DFT results

compound; system; functional; remark; vacancy binding energy, Eb, with a neighbouring Pd vacancy (positive if attractive) [eV]
Be on Pd's site in amorphous Pd80Si20; mean over sites; RPBE on r2SCAN geometries; "not checked against measurements; a learned potential made the glass; some hops differ from the host atom's; only 2 sites gave a value; sites were chosen for an easy hop of the host's atom"; -0.15